Simulation summary

compound & symmetry & system & method & result \\
\hline
Ti3Hf3C4 & P3m1 & under an applied pressure of 8 GPa & WC & density of states within about 0.2 eV of the Fermi level 0.413 states/eV per atom \\
ReWS4 & P-6m2 & using the WReSe4 cell parameters & DFT (LDA) & density of states within about 0.2 eV of the Fermi level 0.474 states/eV per atom \\
RuTi & P-6m2 & - & DFT (PBE) & density of states within about 0.2 eV of the Fermi level 0.973 states/eV per atom; mean Fermi velocity 3.815 10⁵ m/s \\
Li2VOsO6 & R3 & on the lattice of Li2NbOsO6 & LAK & density of states within about 0.2 eV of the Fermi level 0.541 states/eV per atom \\